First-principles data

interstitial H in amorphous In2O3, 180-atom sample no. 3 / HSE06 (relaxed in HSE06) (remark: a learned potential made the glass; not checked against measurements; the RPA puts such levels lower in energy) / transition level below conduction band (+1/-1, between each charge's most stable site, counting only the hydride at -1): -1.49 eV / transition level below conduction band (+1/-1, between each charge's most stable site): -0.64 eV
amorphous SiO$_{2}$ film surface with an areal OH density of 4.1/nm², reaction O-[C3H9Si]* + MoO2Cl2 → O-MoO2Cl* + [C3H9Si]Cl at a full inhibitor layer of hexamethyldisilazane (bound by SiMe3(NHSiMe3) + H* → SiC3H9* + SiC3H11N; 2.8 per nm²), less one molecule per cell,, lateral cell area 1.45 nm², under 10 Pa of gas / transition-state theory on optB88-vdW//r2SCAN+rVV10 (remark: not checked against measurements; one patch of a glass that a learned potential made; the slab has a lower form; with estimated vibrations) / log10 of the rate constant of the reaction from the adsorbed state in s⁻¹ (400 °C): 1.2
amorphous indium zinc oxide with an atomic In:Zn ratio of 1:1, O atom (neighbours Zn at 1.92 Å (which has 4 O), Zn at 1.92 Å (4 O), In at 2.24 Å (5 O), In at 2.44 Å (6 O)), quenched, defect-free, sample ID 2, 1 eV broadening applied, energy calibrant: measured ZnO peak / r2SCAN with a full core hole (remark: such values missed their lab check; a learned potential made the glass) / onset of the O K-edge absorption (where the cross-section reaches 0.25 Mb): 531.72 eV / centroid of the O K-edge absorption (over 528 to 548 eV): 538.37 eV / peak energy of the O K-edge absorption (1st of 3 peaks): 533.6 eV / peak energy of the O K-edge absorption (2nd of 3 peaks): 535.6 eV / peak energy of the O K-edge absorption (3rd of 3 peaks): 545.1 eV
zinc-blende Si$_{0.5}$Ge$_{0.5}$, C-vacancy pair (C$_\text{Si}$–V$_\text{Si}$), ordered alloy, total magnetic moment 0 μB for q = 0 and 1 μB for q = -1 / DFT-HSE06 (remark: the same atoms are lower as another defect; the spin is unsure; other motions may carry the capture; the carrier changes its orbital on the way; such barriers missed their lab check, and real ones can be far lower) / Marcus capture barrier (hole capture at charge -1): 0.14 eV
gas-phase dissociative ionization e⁻ + iPr-fmd → (CH3)2CHNCHN + iPr⁺ + 2 e⁻, parent molecule: the neutral radical of the N,N'-diisopropylformamidinato ligand / ωB97M-V//ωB97X-D3(BJ) (remark: not checked against measurements) / thermochemical threshold energy at 0 K: 10.49 eV
a single W adatom at an A step (with a square microfacet) of Pt(111) / transition-state theory on RPBE with PBEsol's prefactor (remark: the same calculation in r2SCAN+rVV10 missed its lab check on barriers; the adatom is metastable, as it's lower once it enters or rearranges the surface; the prefactor is assumed, and may be tenfold off) / rate per path of hopping along the step's foot (25 °C): 1.8e-05 s⁻¹ / rate per path of hopping along the step's foot (100 °C): 0.056 s⁻¹ / rate per path of hopping along the step's foot (250 °C): 520 s⁻¹ / rate per path of hopping along the step's foot (400 °C): 84000 s⁻¹
amorphous Si$_{3}$N$_{4}$, surface groups: 4.3 NH$_{2}$/nm² + 4.3 NH/nm², reaction N-H* + Mo(C6H6)2 → N-Mo(C6H6)(C6H6·H)*, supercell area of 1.16 nm² / HSE06-D3(BJ)//r2SCAN+rVV10 (remark: r2SCAN+rVV10 missed its lab check on barriers; a lower path may exist; an approximate top, which may be no true saddle; its edge-sharing tetrahedra may be unusually reactive; one patch of a glass that a learned potential made; the slab has a lower form) / activation barrier (from the adsorbed state): 1.96 eV
gallium arsenide [F$\bar{4}$3m], shifted (110) antiphase boundary, after a lateral shift from the ideal structure / LDA on r2SCAN geometries (remark: not checked against measurements) / fault energy: 701 mJ/m²
GaF$_{3}$(01$\bar{1}$2) surface at its five-coordinated site, reaction Ga* + F* + H(Me2amd)(g) → Ga(Me2amd)* + HF(g) (Me2amd = N,N'-dimethylacetamidinate) at a top Ga atom (originally bonded to 5 F), cell area 2.01 nm² / HSE06-D3(BJ)//r2SCAN+rVV10 (remark: not checked against measurements) / reaction energy of the ligand's uptake: -1.48 eV
a-In–Ga–Zn–O with cation ratio In:Ga:Zn = 1:2:1, Ga atom (bonded to 5 O at 1.85 to 2.09 Å), sample 3, generated by quenching, no defect introduced / LAK on r2SCAN geometries (remark: such values missed their lab check; a learned potential made the glass) / quadrupole coupling C_Q of ⁷¹Ga: 16.5 MHz
the second transition state in the aqueous cleavage of the Ti-N bond of TiF3-NH2 (a cluster model of the oxidised surface of a nitride of Ti) by F⁻, 3 further explicit waters, etchant at 1 mol/L, a path on which the metal first binds the new group; at this point: Ti-N breaks / ωB97M-V/SMD//B3LYP-D4 / intrinsic atomic orbital charge on the central Ti: 1.62 e / intrinsic atomic orbital charge on the leaving N: -0.91 e
amorphous indium zinc oxide with an atomic In:Zn ratio of 5:1, In atom (bonded to 5 O at 2.07 to 2.27 Å) (the lower in coupling of 2 such), sample 2, generated by quenching, no defect introduced / r2SCAN with semicore states (remark: such values missed their lab check, which had only other elements; a learned potential made the glass) / quadrupole coupling C_Q of ¹¹⁵In: -120 MHz